optB88-vdW//rev-vdW-DF2 run on splitting of SiH₃OH* into co-products SiH₃* and OH* on the (110) face of molybdenum (remark: not checked against measurements) finished: reaction energy E_rxn, non-interacting separate adsorbates = -0.34 eV
CCSD(T)//PBE0-D3(BJ) run on the gas-phase reaction SbH2(OMe) → SbH3 + HCHO (remark: not checked against measurements) finished: heat of reaction at 298 K (ΔH, negative if exothermic) = 83.1 kJ mol⁻¹
a mean-field microkinetic model on rev-vdW-DF2 (worse than guessing on published processes) run on thermal ALD of Ru on Ru(0001) using RuOF₄ and CH₃OH, doses: 10 Pa for 2 s then 100 Pa for 10 s, with 5 s purges (remark: this model missed its lab check; whether it grows is reversed if a metal atom can join or leave the film with one halogen; no growth of Ru, with solid RuO2 favoured; that may be false, as this functional puts deposition too far uphill) finished: net Ru GPC at 200 °C = 0.00 atoms/nm², net Ru GPC at 300 °C = 0.00 atoms/nm², net Ru GPC at 400 °C = 0.00 atoms/nm²
r2SCAN + harmonic transition-state theory run on vacant O site near the boundary between non-crystalline Al₂O₃ and non-crystalline InGa₃Zn₂O₈, 6.7 Å into the amorphous InGa3Zn2O8 from interface 2, total charge +1, reaction: H in the O vacancy → the vacancy + H on a nearby anion (remark: one path at one site in one model; an end point may not be fully relaxed; more than one step, with one saddle converged; only H's modes are counted; no tunnelling; not checked against measurements) finished: H/D KIE for the forward step at 125 °C = 1.7, H/D KIE for the forward step at 400 °C = 1.5
transition-state theory on r2SCAN+rVV10 run on amorphous Ta₂O₅ (4.7 OH per nm²) that has undergone O-H* + MoF₆ → O-MoF₅* + HF, H2 adsorbed, lateral cell area 1.27 nm², under 10 Pa of gas (remark: not checked against measurements; one patch of a glass that a learned potential made; the precursor's own reaction is doubtful; the slab has a lower form) finished: log10 θ_eq of the intact molecule at 250 °C, neglecting reactions = -7.7
RPBE//r2SCAN+rVV10 run on hydroxylated α-cristobalite SiO₂(101) (4.9 OH/nm², single silanols), etch step (*O)3SiF + H2O(g) + H2O(g) → (*O)2SiF(OH) + *OH + H2O(g) (H2O breaking the Si-O back bond, with a second H2O as the proton's relay), simulation cell of 1.63 nm² (remark: not checked against measurements; a better way to the gas may need less) finished: energy required to desorb the volatile reaction product = 0.12 eV
r2SCAN+rVV10 run on H-passivated Si₀.₂₅Ge₀.₇₅(001)-2×1, except at the reaction site, pseudomorphic to Si with −3.0% in-plane strain, reaction Si2H6(g) → SiH3* + SiH3* (dissociative adsorption) at the two atoms of one dimer (bare Si and bare Si), A = 2.36 nm² per surface cell (remark: not checked against measurements; one random arrangement of the alloy) finished: precursor-state adsorption energy before reaction (negative = bound) = -0.47 eV, E_rxn (product vs. separated reactants) = -2.63 eV
r2SCAN+rVV10 run on a-HfO₂ (6.7 OH/nm²), surface Hf atom (bonded to 7 O; 2.5 Å below the adsorbate-free surface's top heavy atom) beside intact adsorbed ZrCp(NMe2)3, areal coverage of 0.84 per square nanometer (remark: one small patch, and a learned potential made the glass; a bond of the surface opens) finished: min. Hf-O bond distance = 1.99 Å, maximum Hf–O bond length = 2.57 Å
transition-state theory on ωB97M-V//r2SCAN+rVV10 run on hydroxylated wurtzite ZnO(10-10), with 3.0 terminal OH, 3.0 bridging OH and 3.0 H2O per nm², reaction O-H* + TiCl4 → O-TiCl3* + HCl (first ligand exchange), A = 1.34 nm² per surface cell (remark: r2SCAN+rVV10 missed its lab check on barriers; a lower path may exist; other bonds change too) finished: log10 of the surface reaction rate constant in s⁻¹, starting from the adsorbed state, at 100 °C = 0.7, log10 of the surface reaction rate constant in s⁻¹, starting from the adsorbed state, at 200 °C = 3.3, log10 of the surface reaction rate constant in s⁻¹, starting from the adsorbed state, at 300 °C = 5.0, log10 of the surface reaction rate constant in s⁻¹, starting from the adsorbed state, at 400 °C = 6.2
HSE run on undercoordinated Si atom (two bonds to Si, one to O, one dangling) near the boundary between the Si(001) substrate and its HfO₂-on-nitrided-SiO₂ dielectric, 0.4 Å into the Si from interface 1, the upper (001) face of Si against SiO2, Fermi level at the VBM of Si, against H2 molecules (remark: one site in one model; not checked against measurements) finished: formation energy of the charge state +1 defect from the hydrogen-passivated site = 1.07 eV, formation energy of the charge state 0 defect from the hydrogen-passivated site = 1.36 eV, formation energy of the charge state -1 defect from the hydrogen-passivated site = 2.48 eV
r2SCAN+rVV10 run on dimerized Si(100)-(2×1) surface saturated with one H atom per dimer atom, reaction Si-H* + TiI4 → Si-TiI3* + HI, A = 1.18 nm² per cell (remark: not checked against measurements) finished: ΔE_r for forming the adsorbed products from the non-interacting reactants = 0.82 eV, ΔE, separated reactants → separated products = 1.08 eV, byproduct desorption energy, E_des = 0.26 eV
ωB97M-V/SMD//B3LYP-D4 run on solution-phase reaction CH₃C(O)OOH + SiH(OH)₃ → CH₃COOH + Si(OH)₄ (solvent: water), un-ionized molecules at 1 M in pure water, without explicit solvation (remark: checked against only a few measurements) finished: reaction Gibbs energy Δ_rG at 25 °C = -449.2 kJ mol⁻¹, change in electronic energy on reaction = -458.7 kJ mol⁻¹